Simulation summary

hybrid DFT (HSE06) run on CaSF (space group C2/m) finished: bulk modulus = 47 GPa
SevenNet-l3i5 (machine-learned potential) run on Hf2Co3NiSi4 (space group C222) finished: bulk modulus = 195 GPa
DFT-PBEsol run on FrMnSb (space group P4/nmm) finished: bulk modulus = 15 GPa
PET-OMat-S (machine-learned potential) run on In3Al2As3Sb2 (space group Imm2) finished: bulk modulus = 49 GPa
DFT-PBEsol run on BaNiPb3 (space group I4mm), in the BaPdPb3 lattice finished: bulk modulus = 39 GPa
MACE-MPA-0 (machine-learned potential) run on Sr2Rh4NiSb3 (space group P-4m2) finished: bulk modulus = 88 GPa
DFT (r2SCAN) run on Ga2Al4As5P (space group P3m1) finished: bulk modulus = 77 GPa
PET-OMat-S (machine-learned potential) run on PbSi4C5 (space group Cm) finished: bulk modulus = 177 GPa
PET-MAD-S 1.6 (machine-learned potential) run on SnAg2SbBi2 (space group Cm) (remark: doubtful: it relaxed to a cell whose proportions differ from the given one's by over 8%) finished: bulk modulus = 63 GPa
PET-OMat-S (machine-learned potential) run on Ni5Ge (space group C2/m) finished: bulk modulus = 189 GPa
DFT (r2SCAN) run on HgCd3Se2Te2 (space group P3m1) finished: bulk modulus = 45 GPa
DFT (r2SCAN) run on HfScAl (space group P63/mmc) finished: bulk modulus = 94 GPa